formula & symmetry & case & theory & remark & result \\
\hline
rock-salt GaAs & Fm-3m & - & DFT-r2SCAN & doubtful & density of states within about 0.4 eV of the Fermi level 0.464 states/eV per atom \\
FeB-type titanium monoboride & - & - & DFT-r2SCAN & - & density of states within about 0.4 eV of the Fermi level 0.487 states/eV per atom \\
germanium & - & - & GFN1-xTB (tight binding) & - & density of states within about 0.4 eV of the Fermi level 0.060 states/eV per atom \\
Fe3Co & R-3m & Ni substituting for Co, 20% Ni & DFT-r2SCAN & - & density of states within about 0.4 eV of the Fermi level 0.467 states/eV per atom; spin polarisation near the Fermi level -40.61 %; net spin moment of the cell 47.35 μB; largest spin moment on one atom 2.681 μB \\
TiMoSe4 & P-6m2 & Bi substituting for Mo, 1 in 4 & GFN1-xTB (tight binding) & doubtful: it relaxed to a cell whose proportions differ from the given one's by over 8% & density of states within about 0.4 eV of the Fermi level 0.893 states/eV per atom \\
tetragonal LaRhSi₃ & I4mm, tetragonal & palladium on the rhodium site, with 20% palladium & DFT (LDA) & - & density of states within about 0.4 eV of the Fermi level 0.339 states/eV per atom \\
Ti2Fe4SnC & P4/mmm & - & PW91 & - & density of states within about 0.4 eV of the Fermi level 0.519 states/eV per atom \\
hcp zinc & P6₃/mmc, hexagonal & - & DFT-PBEsol & - & density of states within about 0.4 eV of the Fermi level 0.191 states/eV per atom \\
orthorhombic ordered Sn₀.₅₆₂₅Si₀.₄₃₇₅ & Cmm2, orthorhombic & boron on the silicon site (site 4 of 4), with 14.3% boron & DFT-PBEsol & - & density of states within about 0.4 eV of the Fermi level 0.155 states/eV per atom \\
CuPt-ordered GaAs₀.₅Sb₀.₅ & R3m, rhombohedral & - & revPBE+D3(BJ) & - & density of states within about 0.4 eV of the Fermi level 0.044 states/eV per atom \\
tetragonal ScMn₂AlC & P4/mmm, tetragonal & - & DFT-r2SCAN & - & density of states within about 0.4 eV of the Fermi level 0.450 states/eV per atom; spin polarisation near the Fermi level 5.66 %; largest spin moment on one atom 3.736 μB \\
rock-salt scandium nitride & Fm3̄m, cubic & indium on the scandium site, 1 out of 16 & TPSS & - & density of states within about 0.4 eV of the Fermi level 0.023 states/eV per atom \\